Calculated properties

[DFT-PBEsol] Sc2Cu (I4/mmm) (remark: without LO-TO splitting): ω_max(Γ) = 203 cm⁻¹
[DFT-PBEsol] Ti3VO8 (C222): average DOS within approximately ±0.4 eV of the Fermi level = 0.321 states/eV per atom, spin polarization near the Fermi level = 80.21 %, largest atomic spin magnetic moment = 0.839 Bohr magnetons
[DFT-PBEsol] CoPdPtY4 (P2/m): frequency of the lowest Γ-point optical mode (negative values denote imaginary frequencies) = 55.81 cm⁻¹
[DFT-PBEsol] Ca3Fe2NbS9 (P-3m1): frequency of the lowest Γ-point optical mode (negative values denote imaginary frequencies) = -148.3 cm⁻¹
[DFT (LDA)] HfSe6Sr2Ti (P4mm), pressure: 0.5 GPa: calculated bandgap = 0.00 eV
[MS-PBEl] orthorhombic Cu3Ge: average DOS within approximately ±0.2 eV of the Fermi level = 0.270 states/eV per atom
[DFT-PBEsol] Ag2Cs2Se4Zr (C222), C222 chemical order, 100% hetero-pairs: mean atomic volume = 30.5 Å3/atom
[DFT-r2SCAN] Ba2BiHfO6 (P-1), (010) biaxial strain, ε = -1.6%: a-axis lattice constant = 5.922 Å, b = 6.063 Å, c-axis lattice parameter = 5.943 Å, mass density = 8.236 g/cm³, ⟨dNN⟩ = 2.210 Å, d_min(O–first shell) = 2.058 Å
[HISS] Mg3Ni4Sr2Zn3 (Cmmm): average DOS within approximately ±0.4 eV of the Fermi level = 0.357 states/eV per atom
[MS2] CuGe2P3 (Imm2): average DOS within approximately ±0.2 eV of the Fermi level = 0.037 states/eV per atom
[SG4] Ge2Hf3 (P4/mbm), ε_biax = -3.6% in the (001) plane, all other strains zero: average DOS within approximately ±0.2 eV of the Fermi level = 0.652 states/eV per atom, strain energy = 58.38 meV per atom, average in-plane stress (tensile positive) = -15.11 GPa
[DFT-r2SCAN] ZnGeSb (P-3m1): mean atomic volume = 26.9 Å3/atom
[DFT-PBEsol] Bi2O8TaY (Immm): mean atomic volume = 14.2 Å3/atom
[DFT-PBEsol] Ge5SSe3Te (R3m), pressure: 4 GPa: ΔV/V = -6.634 %
[HLE17] AgAl3P2Se2 (P-4m2): conduction-band effective mass = 0.23 m₀
[DFT-PBEsol] Ag2Cu3Ru (P3m1), (0001) biaxial strain, ε = -1.2%: average DOS within approximately ±0.2 eV of the Fermi level = 0.635 states/eV per atom, spin polarization near the Fermi level = 0.82 %, average in-plane stress (tensile positive) = -4.524 GPa
[DFT (LDA)] Au3BaSi (P4/nmm): calculated bandgap = 0.00 eV
[MACE-MPA-0 (machine-learned potential)] zinc-blende OSr: bulk modulus B0 = 60 GPa [observed: OSr (halite, Fm-3m): bulk modulus 91 GPa (298 K, isothermal)]
[N12] Au5Ru (C2/m): mean atomic volume = 16.7 Å3/atom
[HSE06+D3(BJ)] C6H8N2O2S (P21/c) (remark: doubtful: it includes the strain energy of another functional's geometry): heat of formation = -0.28 eV per atom
[DFT-r2SCAN] BaZn2 (Imma): average DOS within approximately ±0.4 eV of the Fermi level = 0.636 states/eV per atom, modulus of rigidity (Hill average) = 7.91 GPa, Young's modulus E in the Hill approximation = 21.87 GPa, Hill-averaged Poisson ratio = 0.383, longitudinal wave speed cL in a polycrystal = 2.690 km/s, vt (polycrystal) = 1.171 km/s
[rev-vdW-DF2] Bi3Sb2ScTe9 (P3m1), ε_[11-20] = +0.5%, uniaxial: mean atomic volume = 33.3 Å3/atom
[HSE12] AgNaO2 (Pmmm): calculated minimum direct energy gap = 2.916 eV, mh* (harmonic average over directions) = 1.770 m₀
[rMS-RPBEl] ScCu2Al3 (P6/mmm) (remark: doubtful: it includes the strain energy of another functional's geometry): heat of formation = -0.35 eV per atom
[SG4] Nb2Hf2C3 (R3m), on the lattice of Cr2Hf2C3: average DOS within approximately ±0.2 eV of the Fermi level = 0.411 states/eV per atom
[DFT-HSE06] Cu4Ni4Ru (I4/mmm): heat of formation = 0.06 eV per atom
[SevenNet-0 (machine-learned potential)] BaAg2IrF8 (P2/m), +3% biaxial strain in the (100) plane: strain energy = 4.467 meV per atom, average in-plane stress (tensile positive) = 1.246 GPa
[DFT-PBEsol] F6KMnRb (F-43m), ↑↑ spin arrangement: largest atomic spin magnetic moment = 2.699 Bohr magnetons
[DFT-HSE06] AlIn4P2Sb3 (C2): calculated minimum direct energy gap = 0.897 eV, mh* (harmonic average over directions) = 0.133 m₀
[DFT-r2SCAN] AgAlP2S5Se (P1): calculated bandgap = 2.19 eV
[DFT-r2SCAN] Au2CoMg3 (P4/mmm): average DOS within approximately ±0.2 eV of the Fermi level = 0.398 states/eV per atom, modulus of rigidity (Hill average) = 42.52 GPa, Young's modulus E in the Hill approximation = 111.5 GPa, C11 = 139.1 GPa, C12 = 69.76 GPa, C13 = 87.16 GPa
[SevenNet-0 (machine-learned potential)] AuF2Li (R-3m): mean atomic volume = 12.5 Å3/atom